Simulation summary

formula	symmetry	case	method	result
W₂Hf₂C₃Si	#194	P-for-C substitution (next to 6 W), 5.56% P doping	DFT-HSE06	D(E) averaged from about 0.4 eV below to about 0.4 eV above EF 0.289 states/eV per atom
(110) MgSr₈Ba₂ surface	#12	slab thickness = 18.2 Å	DFT-PBEsol	workfunction 2.4 eV